* Hf0.5Zr0.5O2, polar orthorhombic Pca21 structure, O sublattice 1.56% vacant with no charge compensation, (111) layer under equibiaxial strain of -2%, one Hf16Zr16O63 special quasi-random cell, domain-wall-free polarization reversal through the tetragonal phase: DFT (r2SCAN) (remark: not checked against measurements) switching barrier E_b 50.3 meV per formula unit, E_reversed − E_initial (dopants fixed in place) 2.8 meV per formula unit, P_s along c (ΔP/2) 56.7 μC/cm2
* polar orthorhombic (Pca21) Hf0.5Zr0.5O2 with Sc on 9.38% of the cation sites and V on 9.38% of the cation sites, zero stress, one Hf13Zr13Sc3V3O64 SQS supercell, coherent switching, oxygen moving across the cation planes, Pbcm pathway: DFT (LDA) (remark: not checked against measurements) switching barrier E_b 102.2 meV per formula unit, E_reversed − E_initial (dopants fixed in place) 3.8 meV per formula unit, P_s along c (ΔP/2) 71.8 μC/cm2
* polar orthorhombic (Pca21) ZrO2 with Ba on 6.25% of the cation sites and compensating vacancies on 3.12% of the O sites, (111) film, equibiaxial strain +2%, one SQS realization (Zr30Ba2O62), lowest unconstrained path found for polarization switching in 32 f.u.: DFT-PBEsol (remark: not checked against measurements; the polar phase is strongly distorted) switching barrier E_b 42.8 meV per formula unit
* polar orthorhombic (Pca21) Hf0.5Zr0.5O2 with Ga on 12.5% of the cation sites and compensating vacancies on 3.12% of the O sites, (001) film, equibiaxial strain +2%, one SQS realization (Hf14Zr14Ga4O62), lowest unconstrained path found for polarization switching in 32 f.u.: r2SCAN+rVV10 (remark: not checked against measurements; the polar phase is strongly distorted) switching barrier E_b 67.5 meV per formula unit
* polar orthorhombic (Pca21) Hf0.25Zr0.75O2 with Mg on 6.25% of the cation sites and compensating vacancies on 3.12% of the O sites, stress-free, one quasi-random Zr23Hf7Mg2O62 cell, uniform polarization reversal with oxygen crossing the cation planes, through Pbcm: HSE06 on r2SCAN+rVV10 geometries (remark: not checked against measurements) switching barrier E_b 173.0 meV per formula unit
* polar orthorhombic (Pca21) Hf0.75Zr0.25O2 with Gd on 12.5% of the cation sites and compensating vacancies on 3.12% of the O sites, 0 GPa, one Hf21Zr7Gd4O62 quasirandom supercell, spatially uniform +P to −P switching, tetragonal pathway: DFT (r2SCAN) (remark: not checked against measurements) switching barrier E_b 41.7 meV per formula unit, E_reversed − E_initial (dopants fixed in place) 37.4 meV per formula unit, P_s along c (ΔP/2) 35.7 μC/cm2
* polar orthorhombic (Pca21) HfO2 with Y on 12.5% of the cation sites and compensating vacancies on 3.12% of the O sites, (111) film at 0% biaxial strain, one quasi-random Hf28Y4O62 cell, uniform polarization reversal with the polar and spacer layers swapping roles: DFT (LDA) (remark: not checked against measurements) switching barrier E_b 47.0 meV per formula unit, E_reversed − E_initial (dopants fixed in place) 44.1 meV per formula unit, P_s along c (ΔP/2) 43.3 μC/cm2
* polar orthorhombic (Pca21) HfO2 with Nd on 6.25% of the cation sites and compensating vacancies on 1.56% of the O sites, (001) film at 0% biaxial strain, one quasi-random Hf30Nd2O63 cell, lowest unconstrained path found for polarization reversal in 32 formula units: DFT (LDA) (remark: not checked against measurements) switching barrier E_b 36.9 meV per formula unit
* wurtzite Al0.67Sc0.33N co-doped with Ca (4.17% of cation sites) and Ti (4.17% of cation sites), zero stress, single Al28Sc16Ti2Ca2N48 SQS, homogeneous polarization switching via the nonpolar h-BN-like phase: r2SCAN+rVV10 (remark: not checked against measurements; probably an upper bound) switching barrier E_b 67.0 meV per formula unit
* wurtzite Al0.75Sc0.25N doped with O (6.25% of anion sites), charge-compensated by cation vacancies (2.08% of cation sites), ε = -2% (biaxial), (0001) film, Al35Sc12N45O3 SQS supercell, collective wurtzite-to-wurtzite inversion via the layered-hexagonal geometry: DFT-PBEsol (remark: not checked against measurements) switching barrier E_b 382.4 meV per formula unit, E_reversed − E_initial (dopants fixed in place) 9.3 meV per formula unit
* wurtzite GaN with Zn on 4.17% of the cation sites and Ge on 4.17% of the cation sites, stress-free, one quasi-random Ga44Zn2Ge2N48 cell, lowest unconstrained path found for polarization reversal in 48 formula units: r2SCAN+rVV10 (remark: not checked against measurements) switching barrier E_b 121.3 meV per formula unit
* wurtzite GaN with In on 16.7% of the cation sites, (0001) film at 0% biaxial strain, one quasi-random Ga40In8N48 cell, lowest unconstrained path found for polarization reversal in 48 formula units: DFT (LDA) (remark: not checked against measurements) switching barrier E_b 119.8 meV per formula unit